Relaxed structures from a DFT study of Ge on P's site at the In core of the 90° Shockley partial in InP (F-43m)

They can include metastable forms and reference structures, such as a clean host or a free molecule. Learned potentials proposed many of the starting structures, and made any amorphous part.

The defect in the dipole's cell (GeIn288P287, charge -1), relaxed in r2SCAN:
576
Lattice="20.4103 -20.5032 0.021 22.9027 20.5032 -0.0398 0 0 16.707" pbc="T T T"
P 11.418 -10.669 0.023
P 21.136 -7.259 0.002
P 28.301 -7.263 0.001
In 8.959 -6.351 0.027
In 23.543 -6.396 -0.001
In 30.7 -6.432 0.023
P 30.782 -3.864 0.009
P 37.689 -3.931 -0.001
P 23.7 -3.834 -0.005
In 3.96 -2.977 0.006
P 19.374 -0.449 -0.007
In 1.107 0.428 0.002
In 8.179 0.416 0.026
P 36.876 2.937 -0.008
P 22.076 2.992 -0.011
In 17.371 3.896 -0.004
In 24.489 3.868 -0.014
P 17.44 6.443 0.004
P 24.6 6.423 -0.007
P 31.883 6.361 0.039
In 19.83 7.281 -0.005
In 27.02 7.271 -0.001
In 34.307 7.258 -0.008
P 12.645 9.789 -0.014
P 19.84 9.833 0.003
P 27.053 9.83 -0.007
In 15.039 10.623 0.031
In 22.235 10.695 -0.01
In 29.473 10.694 0.009
P 22.181 13.252 -0.016
P 29.441 13.254 -0.015
In 17.389 14.024 -0.004
In 24.587 14.107 -0.022
In 19.635 17.494 -0.032
P 3.529 -0.438 0.065
In 31.866 3.785 0.113
P 15.003 13.173 0.088
In 14.549 0.577 0.217
In 33.183 -3.086 0.288
P 33.931 -0.615 0.902
In 12.049 0.567 1.477
P 36.003 -0.628 1.742
Ge 12.755 -3.69 1.905
In 12.676 -6.283 2.015
P 30.053 -0.496 2.006
In 25.389 0.447 1.99
In 40.846 0.449 2.038
P 11.423 3.031 2.01
In 6.751 3.898 2.032
In 13.783 3.934 2.047
In 9.062 7.281 2.027
In 23.22 17.512 2.048
P 22.836 20.058 2.045
P 17.622 -17.507 2.088
In 20.033 -16.646 2.093
P 19.91 -14.092 2.091
P 27.078 -14.056 2.066
In 15.031 -13.262 2.097
In 22.317 -13.238 2.089
P 15.035 -10.69 2.092
P 22.283 -10.681 2.086
P 29.445 -10.678 2.076
In 31.856 -9.901 2.087
In 10.204 -9.762 2.115
In 17.458 -9.815 2.093
In 24.681 -9.818 2.087
P 31.843 -7.361 2.092
P 17.514 -7.252 2.098
P 24.719 -7.263 2.085
P 10.227 -7.196 2.104
In 19.937 -6.398 2.091
In 27.118 -6.42 2.084
P 27.229 -3.861 2.075
P 5.215 -3.811 2.106
P 20.106 -3.839 2.096
In 36.512 -3.141 2.102
In 22.524 -2.966 2.079
In 29.624 -3.037 2.094
In 7.65 -2.918 2.141
In 15.274 -2.908 2.055
P 15.943 -0.426 2.126
P 22.953 -0.425 2.057
In 4.787 0.429 2.13
In 18.295 0.441 2.111
P 4.387 2.977 2.069
P 18.517 2.997 2.083
P 25.709 2.994 2.062
In 35.544 3.727 2.079
In 28.161 3.826 2.072
In 20.905 3.861 2.083
P 35.507 6.32 2.068
P 21.009 6.418 2.086
P 28.24 6.391 2.081
P 13.838 6.473 2.08
In 30.672 7.239 2.132
In 16.242 7.26 2.093
In 23.407 7.285 2.084
P 16.243 9.807 2.115
P 23.437 9.844 2.082
P 30.697 9.813 2.096
In 18.633 10.661 2.093
In 25.848 10.703 2.081
P 18.583 13.214 2.094
P 25.81 13.263 2.071
In 20.969 14.086 2.076
In 28.23 14.133 2.076
P 20.832 16.642 2.057
In 34.223 -6.542 2.222
P 7.236 -0.374 2.248
P 33.034 2.887 2.251
P 34.164 -4.002 2.409
In 32.354 0.42 2.652
P 12.323 -0.403 3.884
In 28.832 0.432 4.038
In 37.083 0.429 3.992
P 13.862 -7.2 4.148
In 11.646 -2.905 4.095
P 26.45 -0.436 4.13
P 39.56 -0.438 4.055
In 1.133 0.434 4.149
P 14.927 2.98 4.122
P 36.847 2.971 4.149
P 7.873 3.104 4.139
In 39.288 3.84 4.129
In 10.265 3.937 4.103
P 10.253 6.482 4.117
P 24.43 16.65 4.141
In 19.634 17.526 4.133
P 21.225 -17.518 4.179
In 23.627 -16.66 4.181
P 16.276 -14.106 4.179
P 23.504 -14.105 4.177
In 18.695 -13.242 4.177
In 25.899 -13.249 4.171
P 11.422 -10.679 4.193
P 18.674 -10.684 4.175
P 25.851 -10.696 4.173
In 28.248 -9.871 4.168
In 13.841 -9.765 4.179
In 21.087 -9.827 4.175
P 21.139 -7.269 4.173
P 28.247 -7.328 4.174
In 30.659 -6.593 4.187
In 16.3 -6.351 4.18
In 23.541 -6.399 4.171
In 9.034 -6.225 4.184
P 30.642 -4.068 4.166
P 37.7 -3.904 4.204
P 16.459 -3.79 4.187
P 23.692 -3.843 4.166
P 9.035 -3.623 4.222
In 3.933 -2.989 4.183
In 18.908 -2.966 4.186
In 26.093 -2.983 4.161
P 3.534 -0.445 4.173
P 19.378 -0.432 4.237
In 14.717 0.403 4.187
In 21.799 0.438 4.179
P 22.092 2.991 4.166
P 29.358 2.95 4.183
In 17.312 3.834 4.163
In 24.506 3.86 4.155
P 17.409 6.394 4.181
P 24.617 6.422 4.165
P 31.88 6.354 4.244
In 34.31 7.244 4.164
In 12.651 7.285 4.167
In 19.803 7.251 4.173
In 27.035 7.285 4.166
P 12.638 9.827 4.174
P 19.827 9.808 4.177
P 27.078 9.852 4.165
In 15.047 10.611 4.211
In 22.222 10.679 4.171
In 29.501 10.739 4.173
P 22.172 13.236 4.163
P 29.506 13.317 4.159
In 17.391 14.042 4.188
In 24.575 14.095 4.157
In 31.85 3.777 4.333
P 15.024 13.152 4.264
In 8.364 0.58 4.381
In 32.927 -3.124 4.488
P 32.255 -0.634 5.128
In 10.852 0.604 5.659
P 30.178 -0.629 5.949
P 36.12 -0.501 6.136
In 40.817 0.433 6.145
In 29.585 -3.123 6.238
In 25.364 0.464 6.248
P 11.423 3.057 6.18
In 20.889 3.84 6.249
In 13.818 3.857 6.222
In 28.131 3.861 6.245
P 13.833 6.417 6.239
In 9.063 7.276 6.218
P 25.798 13.243 6.244
In 20.97 14.094 6.248
In 28.215 14.106 6.239
P 20.828 16.653 6.225
In 23.217 17.524 6.227
P 22.845 20.074 6.191
P 17.598 -17.519 6.261
In 20.017 -16.659 6.265
P 19.9 -14.102 6.268
P 27.079 -14.065 6.272
In 15.075 -13.224 6.27
In 22.309 -13.249 6.266
P 15.058 -10.665 6.26
P 22.275 -10.69 6.265
P 29.446 -10.679 6.259
In 31.851 -9.88 6.288
In 10.223 -9.753 6.277
In 17.479 -9.808 6.263
In 24.673 -9.827 6.258
P 17.531 -7.251 6.252
P 24.706 -7.272 6.262
P 31.843 -7.338 6.299
P 10.235 -7.17 6.274
In 19.952 -6.401 6.261
In 27.107 -6.447 6.264
In 12.682 -6.284 6.25
P 27.193 -3.893 6.261
P 5.175 -3.846 6.271
P 20.123 -3.846 6.261
P 12.743 -3.702 6.296
In 22.538 -2.974 6.261
In 36.504 -3.049 6.275
In 7.587 -2.93 6.262
In 15.253 -2.914 6.289
P 6.985 -0.434 6.315
P 22.963 -0.435 6.265
In 4.622 0.425 6.296
In 18.122 0.428 6.305
P 4.379 2.984 6.256
P 18.486 2.978 6.255
P 25.694 3.008 6.255
In 35.637 3.848 6.279
In 6.756 3.886 6.254
P 21 6.402 6.258
P 28.235 6.42 6.263
P 35.557 6.406 6.254
In 16.227 7.245 6.271
In 23.402 7.268 6.252
In 30.666 7.276 6.306
P 16.239 9.796 6.298
P 23.432 9.828 6.256
P 30.704 9.847 6.269
In 18.632 10.647 6.266
In 25.843 10.684 6.252
P 18.591 13.2 6.266
In 34.234 -6.531 6.367
P 15.666 -0.373 6.415
P 33.218 2.942 6.433
P 34.189 -3.987 6.485
In 33.843 0.467 6.824
P 10.568 -0.428 8.033
In 29.132 0.44 8.192
In 37.358 0.406 8.169
In 25.892 -13.2 8.344
P 25.87 -10.65 8.347
In 13.848 -9.792 8.349
In 28.274 -9.818 8.344
P 13.896 -7.226 8.323
In 16.336 -6.391 8.347
P 16.491 -3.838 8.343
In 18.933 -2.987 8.349
In 26.106 -2.957 8.344
In 11.271 -2.899 8.265
P 19.368 -0.45 8.346
P 39.742 -0.455 8.278
P 26.649 -0.429 8.262
In 21.768 0.441 8.33
P 36.876 2.937 8.346
P 7.928 2.984 8.322
P 22.074 2.991 8.343
P 29.394 2.981 8.312
P 14.999 3.107 8.335
In 10.287 3.902 8.279
In 17.374 3.897 8.347
In 24.488 3.868 8.34
In 39.292 3.852 8.324
P 24.601 6.423 8.347
P 10.249 6.45 8.303
In 12.653 7.247 8.326
In 19.83 7.281 8.349
In 34.309 7.262 8.346
P 12.645 9.792 8.34
P 27.055 9.832 8.347
In 22.235 10.694 8.344
P 22.18 13.251 8.339
P 29.442 13.254 8.338
In 17.388 14.024 8.349
In 24.585 14.106 8.333
P 24.442 16.662 8.317
In 19.633 17.493 8.321
P 21.214 -17.52 8.355
In 23.613 -16.657 8.359
P 16.282 -14.095 8.362
P 23.508 -14.097 8.354
In 18.701 -13.235 8.359
P 11.419 -10.661 8.374
P 18.676 -10.675 8.356
In 21.089 -9.821 8.355
P 21.139 -7.261 8.355
P 28.302 -7.263 8.353
In 8.958 -6.356 8.366
In 23.546 -6.396 8.353
In 30.701 -6.431 8.375
P 30.783 -3.864 8.362
P 37.688 -3.931 8.352
P 8.845 -3.803 8.368
P 23.704 -3.835 8.352
In 3.951 -2.977 8.365
P 3.524 -0.438 8.417
In 1.103 0.428 8.354
In 8.18 0.405 8.386
P 17.44 6.443 8.358
P 31.885 6.367 8.392
In 27.021 7.272 8.353
P 19.84 9.833 8.357
In 15.039 10.624 8.385
In 29.476 10.694 8.36
P 15.003 13.174 8.441
In 14.545 0.589 8.544
In 31.868 3.789 8.467
In 33.184 -3.086 8.641
P 33.932 -0.615 9.256
In 12.054 0.597 9.817
P 36.004 -0.629 10.096
P 12.758 -3.715 10.276
In 25.389 0.449 10.344
P 17.623 -17.51 10.44
In 20.034 -16.647 10.446
P 19.912 -14.094 10.444
P 27.077 -14.056 10.418
In 15.032 -13.262 10.449
In 22.319 -13.24 10.442
P 15.038 -10.686 10.444
P 22.286 -10.683 10.439
P 29.444 -10.673 10.43
In 31.855 -9.9 10.441
In 17.465 -9.82 10.446
In 24.684 -9.819 10.44
P 31.842 -7.36 10.446
P 24.722 -7.264 10.438
In 19.944 -6.402 10.445
In 27.12 -6.42 10.438
In 12.68 -6.292 10.382
P 27.234 -3.861 10.428
In 22.525 -2.966 10.433
In 29.627 -3.037 10.447
In 15.284 -2.93 10.411
P 30.056 -0.495 10.359
P 22.951 -0.424 10.412
In 40.844 0.447 10.391
P 4.386 2.979 10.422
P 11.423 3.044 10.365
P 18.506 2.982 10.436
P 25.711 2.996 10.416
In 35.546 3.728 10.433
In 28.164 3.831 10.426
In 6.751 3.898 10.383
In 13.787 3.939 10.402
In 20.897 3.853 10.436
P 35.508 6.323 10.421
P 21.005 6.411 10.439
P 28.245 6.397 10.435
P 13.838 6.476 10.435
In 9.059 7.288 10.383
In 16.243 7.26 10.447
In 23.404 7.282 10.438
P 23.437 9.841 10.436
P 30.708 9.829 10.45
In 18.633 10.66 10.447
In 25.848 10.702 10.435
P 18.581 13.213 10.448
P 25.811 13.263 10.425
In 20.967 14.085 10.429
In 28.23 14.133 10.43
P 20.827 16.641 10.411
In 23.214 17.511 10.403
P 22.834 20.057 10.398
In 10.22 -9.751 10.469
P 17.519 -7.255 10.451
P 10.233 -7.168 10.456
P 5.215 -3.811 10.46
P 20.104 -3.841 10.45
In 36.512 -3.142 10.455
In 7.645 -2.914 10.496
P 15.904 -0.439 10.472
In 4.777 0.431 10.482
In 18.276 0.422 10.461
In 30.679 7.249 10.485
P 16.243 9.807 10.469
In 34.223 -6.541 10.576
P 7.227 -0.375 10.603
P 33.035 2.889 10.604
P 34.164 -4.002 10.762
In 32.355 0.421 11.006
P 12.315 -0.414 12.206
In 37.082 0.428 12.345
In 11.659 -2.89 12.434
P 39.559 -0.438 12.409
In 28.834 0.433 12.391
P 21.223 -17.517 12.533
In 23.625 -16.659 12.535
P 16.279 -14.111 12.527
P 23.503 -14.104 12.531
In 18.698 -13.245 12.53
In 25.898 -13.248 12.524
P 11.423 -10.673 12.549
P 18.678 -10.686 12.528
P 25.851 -10.696 12.527
In 28.247 -9.87 12.524
In 13.839 -9.761 12.524
In 21.091 -9.829 12.527
P 21.143 -7.271 12.526
P 28.247 -7.327 12.528
P 13.863 -7.182 12.504
In 30.659 -6.593 12.541
In 16.313 -6.361 12.536
In 23.545 -6.401 12.524
P 30.643 -4.068 12.52
P 16.435 -3.799 12.545
P 23.697 -3.845 12.516
In 3.927 -2.988 12.534
In 18.899 -2.967 12.532
In 26.097 -2.983 12.513
P 3.528 -0.445 12.525
P 26.452 -0.436 12.482
In 1.128 0.435 12.502
In 21.791 0.436 12.531
P 14.922 2.97 12.475
P 22.088 2.989 12.519
P 29.359 2.952 12.536
P 36.848 2.971 12.502
P 7.87 3.111 12.492
In 17.309 3.826 12.518
In 39.29 3.836 12.481
In 10.261 3.945 12.46
In 24.503 3.859 12.508
P 17.407 6.388 12.534
P 24.617 6.422 12.518
P 10.251 6.489 12.471
In 19.8 7.247 12.526
In 34.312 7.246 12.517
In 12.651 7.286 12.523
In 27.036 7.286 12.52
P 12.638 9.828 12.528
P 19.826 9.805 12.53
P 27.081 9.855 12.518
In 22.221 10.677 12.524
In 29.505 10.742 12.53
P 22.171 13.235 12.517
P 29.51 13.321 12.513
In 17.391 14.042 12.542
In 24.574 14.094 12.511
P 24.426 16.649 12.493
In 19.633 17.526 12.488
In 9.037 -6.226 12.552
P 37.699 -3.905 12.558
P 9.063 -3.622 12.552
P 19.363 -0.433 12.59
In 14.713 0.393 12.554
P 31.881 6.358 12.597
In 15.047 10.612 12.565
P 15.023 13.153 12.618
In 8.357 0.589 12.728
In 31.851 3.78 12.686
In 32.928 -3.124 12.842
P 32.256 -0.634 13.481
In 10.841 0.599 14.002
P 30.178 -0.629 14.302
P 36.12 -0.502 14.49
In 40.817 0.433 14.5
P 11.427 3.051 14.522
P 22.844 20.074 14.547
P 17.598 -17.519 14.614
In 20.017 -16.659 14.619
P 19.9 -14.102 14.623
P 27.077 -14.061 14.626
In 15.077 -13.229 14.614
In 22.309 -13.249 14.621
P 15.061 -10.672 14.597
P 22.275 -10.69 14.621
P 29.446 -10.678 14.614
In 31.85 -9.879 14.642
In 10.223 -9.753 14.639
In 17.479 -9.809 14.614
In 24.673 -9.827 14.612
P 17.532 -7.252 14.61
P 24.706 -7.273 14.616
P 10.235 -7.171 14.636
In 19.952 -6.401 14.612
In 27.106 -6.447 14.619
In 12.682 -6.289 14.626
P 27.193 -3.893 14.615
P 5.182 -3.842 14.61
P 20.124 -3.847 14.6
P 12.732 -3.71 14.604
In 29.585 -3.123 14.592
In 22.539 -2.974 14.606
In 36.504 -3.049 14.63
In 7.596 -2.921 14.615
P 22.962 -0.435 14.614
In 4.619 0.426 14.646
In 25.363 0.464 14.599
P 4.376 2.985 14.609
P 18.483 2.974 14.611
P 25.693 3.008 14.607
In 20.886 3.838 14.604
In 35.637 3.847 14.632
In 6.751 3.891 14.608
In 13.821 3.853 14.578
In 28.131 3.861 14.598
P 13.833 6.414 14.592
P 20.999 6.401 14.612
P 28.235 6.42 14.616
P 35.557 6.404 14.606
In 16.227 7.243 14.624
In 9.063 7.276 14.575
In 23.401 7.268 14.605
P 23.432 9.828 14.609
P 30.704 9.847 14.625
In 18.632 10.646 14.619
In 25.844 10.685 14.606
P 18.59 13.199 14.619
P 25.8 13.244 14.596
In 20.97 14.094 14.602
In 28.217 14.109 14.596
P 20.828 16.653 14.579
In 23.218 17.524 14.581
P 31.842 -7.337 14.653
In 34.234 -6.531 14.721
In 15.241 -2.926 14.666
P 6.983 -0.428 14.661
In 18.115 0.425 14.667
In 30.666 7.276 14.661
P 16.239 9.794 14.65
P 34.188 -3.987 14.84
P 15.658 -0.382 14.777
P 33.218 2.941 14.785
In 33.843 0.467 15.177
P 10.556 -0.408 16.365
In 29.13 0.438 16.545
In 37.358 0.406 16.523
In 11.258 -2.878 16.622
P 39.742 -0.454 16.633
P 26.647 -0.43 16.613
In 10.291 3.888 16.63
P 21.214 -17.52 16.709
In 23.613 -16.657 16.714
P 16.279 -14.093 16.713
P 23.507 -14.097 16.709
In 18.699 -13.233 16.713
In 25.891 -13.2 16.7
P 18.673 -10.674 16.71
P 25.869 -10.649 16.702
In 13.852 -9.811 16.691
In 21.086 -9.818 16.708
In 28.274 -9.819 16.699
P 13.902 -7.263 16.67
In 16.325 -6.384 16.702
P 8.828 -3.799 16.704
P 16.515 -3.834 16.698
In 18.941 -2.988 16.693
In 26.103 -2.957 16.696
In 21.77 0.442 16.681
P 7.924 2.992 16.674
P 29.392 2.979 16.665
P 14.998 3.099 16.69
In 39.292 3.854 16.677
P 10.251 6.44 16.655
In 12.652 7.245 16.68
P 24.448 16.663 16.668
